tetragonal Ag2HgGeS4 in #121 by PBEsol -> heat of formation -0.25 eV per atom
trigonal ZrV2SiC4 in #156 by MS2 (remark: doubtful: it includes the strain energy of another functional's geometry) -> heat of formation 0.07 eV per atom
tetragonal Bi3S3O2 in #139 by SevenNet-0+D3(BJ) (machine-learned potential) -> heat of formation -0.87 eV per atom
rhombohedral ordered Mg0.5Zn0.5PbTe2 in #160 by PBEsol -> heat of formation -0.33 eV per atom
monoclinic Sr2Ir2Al7Cd in #10 by PET-MAD-S 1.6 (machine-learned potential) -> heat of formation -0.53 eV per atom
Ti5WCo4 in P4/mmm by PBEsol -> heat of formation -0.32 eV per atom
hexagonal AgZn5 in #189 by PBEsol+D3(BJ) (remark: doubtful: it includes the strain energy of another functional's geometry) -> heat of formation -0.04 eV per atom
NiWAs2 in P63/mmc by RPA@r2SCAN -> heat of formation -0.15 eV per atom
CdSnBr6 in R-3 by PBEsol -> heat of formation -0.83 eV per atom
orthorhombic Nb6MoPd in #65 by PBEsol -> heat of formation -0.12 eV per atom
orthorhombic ordered Mg0.5Zn0.5SnAs2 in #39 by WC (remark: doubtful: it includes the strain energy of another functional's geometry) -> heat of formation -0.16 eV per atom
tetragonal ordered In0.5Ga0.5As0.25Sb0.75 in #99 by MS-B86bl -> heat of formation 0.07 eV per atom
cubic Sr2Au6Pb in #225 by MS1 -> heat of formation -0.47 eV per atom
orthorhombic ordered Cu2CaSi0.5Ge0.5S4 in #38 by MS1 (remark: doubtful: it includes the strain energy of another functional's geometry) -> heat of formation -0.81 eV per atom
cubic BaAg4Sn in #216 by r2SCAN -> heat of formation -0.20 eV per atom
monoclinic Ca3Al2P4 in #15 by PET-OMat-S (machine-learned potential) -> heat of formation -1.02 eV per atom
trigonal Ni2Ag2In5Bi in #156 by AM05 (remark: doubtful: it includes the strain energy of another functional's geometry) -> heat of formation 0.04 eV per atom
rhombohedral Sn2C11Si in #160 by r2SCAN -> heat of formation 0.58 eV per atom
cubic ScPtCuSn in #216 by RPA@r2SCAN -> heat of formation -0.73 eV per atom
rhombohedral La2GaTe in #166 by PBEsol -> heat of formation -0.99 eV per atom
monoclinic RbNa2Tl3I6 in #12 by HSE06 -> heat of formation -1.16 eV per atom
rhombohedral ordered In0.8Al0.2P0.8As0.2 in #160 by BLYP (remark: doubtful: it includes the strain energy of another functional's geometry) -> heat of formation -0.34 eV per atom
tetragonal GdAgOSe in #129 by r2SCAN -> heat of formation -2.13 eV per atom
orthorhombic ordered In0.8Al0.2P0.2As0.8 in #44 by r2SCAN -> heat of formation -0.43 eV per atom
tetragonal NbAlN in #129 by BEEF-vdW -> heat of formation -0.53 eV per atom
tetragonal Tl2GeClBr5 in #107 by PBEsol -> heat of formation -0.81 eV per atom
orthorhombic In2BiS4 in #74 by PBEsol -> heat of formation -0.45 eV per atom
hexagonal MnCo7 in #187 by MS-PBEl (remark: doubtful: it includes the strain energy of another functional's geometry) -> heat of formation 0.09 eV per atom
Sr4RhAg3 in R-3m by r2SCAN-L -> heat of formation -0.22 eV per atom
monoclinic SrMg4O5 in #12 by BEEF-vdW (remark: doubtful: it includes the strain energy of another functional's geometry) -> heat of formation -2.67 eV per atom
monoclinic Co2Ge3 in #15 by PET-OMat-S (machine-learned potential) -> heat of formation -0.14 eV per atom
tetragonal NaCuHgSiS4 in #82 by PBEsol -> heat of formation -0.59 eV per atom